Calculated properties

When a 2D sheet of GeSb2STe3 is calculated with PBEsol (remark: doubtful), the electron affinity is 4.73 eV. We ran PBE on a neutral Vac_C center in TaNbC in P3m1, #156 (27-site supercell) and found that its density of states within about 0.4 eV of the Fermi level is 0.554 states/eV per atom. We ran HSE06@PBE on the Mg2PCl(11-20) surface in P-6m2, #187 (13.4 Å slab) and found that its ionization potential is 5.44 eV. When the GaAl2Sb3(11-20) surface in P3m1, #156 (6.6 Å slab) is calculated with LDA (remark: doubtful: it includes the strain energy of another functional's geometry), the surface energy is 0.73 J/m². We ran PBE on the ordered Mg0.75Zn0.25O(11-20) surface in R-3m, #166 (6.0 Å slab) and found that its ionization potential is 4.83 eV. We ran LDA on Pd3PtGe2Si2 in Cm, #8 and found that its density is 9.938 g/cm³, its mean distance to the nearest neighbour is 2.431 Å, its lattice constant a is 12.11 Å, its lattice constant b is 7.060 Å, its lattice constant c is 5.598 Å and its β of the conventional cell is 90.23 °. When the HfZr2CN2(10-10) surface in P-3m1, #164 (5.6 Å slab) is calculated with r2SCAN (remark: doubtful: it includes the strain energy of another functional's geometry), the surface energy is 2.87 J/m². We ran PBEsol on the (11-20) surface of ZrSiC2 in R3m (6.6 Å film) and found that its ionization potential is 3.66 eV.